DFT results

HSE06 on r2SCAN+rVV10 geometries gives oxygen-deficient ferroelectric o-phase HfO2 (Pca2_1), uncompensated, O-site vacancy fraction 4.69% (Hf32O61 cell relaxed to zero stress, P reversal in 32 f.u., lowest-energy path obtained with no constraints imposed) (remark: the saddle is unconfirmed) a theoretical band gap (at the transition state) of 2.0 eV.

ωB97M-V/C-PCM//B3LYP-D4 with no outer waters predicts that the aqueous equilibrium [La(H2O)9]³⁺ + H3SiO4⁻ ⇌ [La(H3SiO4)(H2O)7]²⁺ + 2 H2O (ligand, in any protonation state: silicate) (remark: the same calculation in ωB97M-V/SMD missed its lab check) has a decadic logarithm of the complexation constant at 25 °C of 15.6.

transition-state theory on HSE06-D3(BJ)//r2SCAN+rVV10 predicts that the reaction HfCp(NMe2)3 → Hf(C5H5)(NMe2)2* + NMe2* (opening one of the surface's Si-O bonds; HfCp(NMe2)3 = (cyclopentadienyl)tris(dimethylamido)hafnium) on dried amorphous SiO2 with 1.4 × 10¹⁴ free OH/cm² and strained, exposed surface Si (1.45 nm² periodic slab, gas held at 10 Pa) (remark: r2SCAN+rVV10 missed its lab check on sticking probabilities; a lower path may exist; an unconfirmed saddle; one patch of a glass that a learned potential made; the adsorbed molecule has a nearly broken bond; the slab has a lower form; with estimated vibrations) has a kB T² d ln k/dT for the reaction from the adsorbed state at 250 °C of 1.22 eV and a log10 of the rate constant from the adsorbed state in s⁻¹ at 250 °C of 4.9.

rev-vdW-DF2 gives the reaction COH* → CO* + H* on Rh(111) a r(O···H) of the scissile bond in the transition structure of 1.34 angstrom, an imaginary frequency of the transition state (magnitude, rigid slab) of 1600 cm-1, a net charge on the adsorbate at the saddle point (Bader partitioning) of -0.21 e and a ZPVE correction to the forward barrier height of -0.17 eV.

ωB97M-V//ωB97X-D3(BJ) gives the reaction SbCl2Br⁺(g) → SbCl2⁺(g) + Br(g) (remark: not checked against measurements) a dissociation energy at 0 K of 0.94 eV.

harmonic transition-state theory on RPBE//rev-vdW-DF2 predicts that the bond scission step c-[C(CH3)(SiH3)CHCHCHCH]* → c-[C(CH3)(SiH2)CHCHCHCH]* + H* on the Sc/Si termination of ScSi(010) (lattice constants c < a < b) (remark: the program warned about an electronic state; it probably has a faster way to split) has a log₁₀ of the forward rate constant kf (s⁻¹) at 200 °C of 10.7, a log₁₀ of the forward rate constant kf (s⁻¹) at 300 °C of 11.2, a log₁₀ of the forward rate constant kf (s⁻¹) at 400 °C of 11.6, a log10 of the reverse rate constant in s⁻¹ at 300 °C, per site at unit coverages of 8.8 and a log10 of the reactive sticking probability at 300 °C of -0.7.

rev-vdW-DF2//r2SCAN+rVV10 gives atomic Cl adsorbed on hydroxylated anatase TiO2(001), with 4.7 terminal OH per nm² (adsorbate surface density 0.78 × 10¹⁸ m⁻²) (remark: not checked against measurements; the real surface's reconstruction is left out) an adsorption energy, negative when adsorption is favourable of -0.72 eV and an adsorption energy referenced to half a gas-phase Cl2 molecule of 0.70 eV.

r2SCAN ΔSCF on r2SCAN+rVV10 geometries predicts that an O atom (in C4MoO4; bonded to C; O-C 1.17 Å; one of 2 alike) of reacted Mo(CO)6 (split into C4MoO4 (on Ir) and 2 × CO (on Ir)) on clean Ir(111) surface (adsorbed at a surface density of 0.98 × 10¹⁴ per cm²) (remark: its lab check passed, but had no case like this; other products may be lower) has an O 1s core-level binding energy relative to EF (calibrated against one experimental peak) of 530.86 eV.

transition-state theory on optB88-vdW//r2SCAN+rVV10 predicts that the reaction Ru(PhEt)(Et-chd) → Ru(PhEt)* + Et-chd (Ru(PhEt)(Et-chd) = (1-ethyl-1,4-cyclohexadiene)(ethylbenzene)ruthenium) on NH2/NH-terminated amorphous Si3N4 (4.3 NH2/nm², 4.3 NH/nm²) (1.16 nm² periodic slab, gas held at 10 Pa) (remark: r2SCAN+rVV10 missed its lab check on sticking probabilities; a lower path may exist; an approximate top, which may be no true saddle; crowded by its periodic images; its edge-sharing tetrahedra may be unusually reactive; one patch of a glass that a learned potential made; the slab has a lower form) has a kB T² d ln k/dT for the reaction from the adsorbed state at 250 °C of 2.12 eV and a log10 of the rate constant from the adsorbed state in s⁻¹ at 250 °C of -5.3.

rev-vdW-DF2 predicts that dissociation of adsorbed CH3CHCH2 into CH3CCH2* and H* on Si-terminated t-WSi2(112) (tetragonal) has a r(C···H) of the scissile bond in the transition structure of 1.82 angstrom, an imaginary frequency of the transition state (magnitude, rigid slab) of 598 cm-1, a net charge on the adsorbate at the saddle point (Bader partitioning) of -1.61 e and a ZPVE correction to the forward barrier height of -0.18 eV.

DFT (r2SCAN) predicts that Ru migration by the vacancy mechanism in Ta4N3 (space group I4/mmm) (an ordered alloy, on Ta's site, paired with a vacancy of Ta, rich limits set by the pure elements or spontaneous vacancies, ignoring other compounds) (remark: this method missed its lab check; diffusion in real samples may be far faster) has a Q with thermal equilibrium vacancies (Ta-rich limit) of 3.86 eV and a Q with thermal equilibrium vacancies (N-rich limit) of 3.58 eV.

ωB97M-V predicts that the gas-phase reaction Hf(OMe)3(OEt) → HfH(OMe)3 + MeCHO has a magnitude of the imaginary frequency at the transition state of 81 cm-1, a RTS(C-H) for bond breaking of 2.162 angstrom, a RTS(Hf-O) for bond breaking of 2.392 angstrom and a Hf···H separation in the TS structure for the nascent bond of 1.901 angstrom.

ωB97M-V//r2SCAN+rVV10 gives hexafluorobutadiene adsorbed on hydroxylated bixbyite Y2O3(111), with 3.1 bridging OH per nm² (coverage 0.52 per nm², reacted: split into C4F5 (on O and Y) and F (on Y), 1 C-F bond opened) (remark: not checked against measurements; other products may be lower) an energy of reactive adsorption from the gas phase, negative for exothermic adsorption of -4.04 eV.

DD-PBE0 on HSE06 geometries predicts that zinc on the gallium site in InGaZnO4 (space group P2/m, #10) (Ga and Zn ordered in rows, charge 0, spin 1/2, about Cs symmetry, nucleus: O with 1 Ga at 1.94 Å and 2 Zn at 2.07 Å, with the most spin) has a ¹⁷O isotropic hyperfine coupling constant of -52.1 MHz, a uniaxial hyperfine constant b of the oxygen-17 nucleus (A∥ = a + 2b) of -120 MHz, an electric quadrupole interaction constant eQV_zz/h of O-17 of -12.3 MHz and a spin density integrated over the atom's Voronoi cell of 0.785 electrons.

DD-PBE0 on HSE06 geometries gives boron at an interstitial site in 4H-SiC (4H polytype, charge 0, spin 1/2, about Cs symmetry, nucleus: C with 4 Si at 1.86 to 1.89 Å, 2.81 Å from the atom with the most spin, mean of 2 alike) (remark: this charge is never the stable one) an isotropic HFCC for ¹³C of 17.3 MHz, a dipolar part of the ¹³C hyperfine interaction, (A∥ − A_iso)/2 of 1.63 MHz and a spin density integrated over the atom's Voronoi cell of 0.018 electrons.

r2SCAN+rVV10 gives polar orthorhombic (Pca21) ZrO2 with Ti on 6.25% of the cation sites ((001) film at -1% biaxial strain, one quasi-random Zr30Ti2O64 cell, uniform polarization reversal with oxygen crossing the cation planes, through Pbcm) an average anion displacement during polarization switching, measured against the cations of 0.687 angstrom and a mean effective charge of an anion over its switching displacement of -1.99 e.